Calculated properties

H4ScNF4 (I4/mcm, tetragonal), at 6 GPa; LDA; calculated band gap 6.05 eV